First-principles data

Task: estimate the PBE+U result for CsNa₂Ni₂F₇ [I4/mmm].
Answer: heat of formation -2.63 eV atom⁻¹

Q: What does PBE+U give for NaCoGe₂O₆ [C222]?
A: The heat of formation is -1.84 eV atom⁻¹.

Q: What does r2SCAN meta-GGA give for KAsCO [R3m]?
A: The heat of formation is -0.60 eV atom⁻¹.

Q: What does PBE+U give for K₂CdFeF₆ [P4/mmm]?
A: The heat of formation is -2.75 eV atom⁻¹.

Q: What does DFT (PBE) give for MoCrC2 [P63/mmc] (remark: doubtful: it includes the strain energy of another functional's geometry)?
A: The heat of formation is 0.01 eV atom⁻¹.

Q: What does DFT (PBEsol) give for Co3Sn2Se2 [R-3m]?
A: The heat of formation is -0.28 eV atom⁻¹.

Q: What does DFT-LDA give for MgSnO₂ [P4mm]?
A: The heat of formation is -2.01 eV atom⁻¹.

Task: estimate the DFT (PBE) result for Nd₃Fe₂CoAl₆ [R-3m].
Answer: heat of formation -0.34 eV atom⁻¹

Task: estimate the PET-MAD-S 1.6 (machine-learned potential) result for Si₅Sn [R32].
Answer: heat of formation 0.64 eV atom⁻¹

Task: estimate the PET-OMat-S (machine-learned potential) result for Pb₃C₂Ge [P3m1].
Answer: heat of formation 1.11 eV atom⁻¹

Task: estimate the PET-OMat-S (machine-learned potential) result for TaW [R-3m].
Answer: heat of formation 0.38 eV atom⁻¹

Task: estimate the DFT-LDA result for Hf₃TiO₈ [P-4m2] (remark: doubtful: it includes the strain energy of another functional's geometry).
Answer: heat of formation -3.75 eV atom⁻¹

Task: estimate the DFT (PBEsol) result for NiIn₄AuSn₄ [C2].
Answer: heat of formation -0.14 eV atom⁻¹

Q: What does PET-MAD-S 1.6 (machine-learned potential) give for LiRhIn₂ [Fm-3m]?
A: The heat of formation is -0.51 eV atom⁻¹.

Task: estimate the DFT (PBEsol) result for TaSi₂Ge₃ [P3m1].
Answer: heat of formation 0.45 eV atom⁻¹

Task: estimate the DFT (PBE) result for Hf3ZrSe5Te3 [Pm] (remark: doubtful: it includes the strain energy of another functional's geometry).
Answer: heat of formation -1.19 eV atom⁻¹

Task: estimate the rev-vdW-DF2 result for HgGaSSe [R3m].
Answer: heat of formation -0.18 eV atom⁻¹

Q: What does DFT-LDA give for AlBN2 [P-3m1]?
A: The heat of formation is -0.87 eV atom⁻¹.

Q: What does SevenNet-l3i5 (machine-learned potential) give for Sn₂ZrTiO₆ [P4mm]?
A: The heat of formation is -2.32 eV atom⁻¹.

Q: What does SevenNet-0 (machine-learned potential) give for CaIn₂SiGe [I4mm]?
A: The heat of formation is -0.12 eV atom⁻¹.

Task: estimate the DFT (PBE) result for InTaCl₈ [P2] (remark: doubtful: it includes the strain energy of another functional's geometry).
Answer: heat of formation -1.24 eV atom⁻¹

Task: estimate the r2SCAN meta-GGA result for Ga₂NCl [P3m1] (remark: doubtful: it includes the strain energy of another functional's geometry).
Answer: heat of formation -0.37 eV atom⁻¹

Task: estimate the DFT-LDA result for CoNi [Pm-3m] (remark: doubtful: it includes the strain energy of another functional's geometry).
Answer: heat of formation 0.18 eV atom⁻¹

Task: estimate the DFT (PBE) result for CaFe₂Se₄ [Fd-3m] (remark: not the ground state).
Answer: heat of formation -0.46 eV atom⁻¹